First-principles data

Calculations on a C atom (in a molecule with no bond to the surface; bonded to H and 2 C) of intact adsorbed acetylacetone (enol) on amorphous SiO2 with 4.1 OH groups/nm² (surface coverage 0.69 nm⁻²) with r²SCAN ΔSCF on r²SCAN+rVV10 geometries (remark: its lab check passed, but had no case like this; one small patch, and a learned potential made the glass; the surface is metastable, as it has a lower form) yield a core-level C 1s binding energy (from the vacuum level of the adsorbate-free surface, calibrated to one measured line) of 290.06 eV.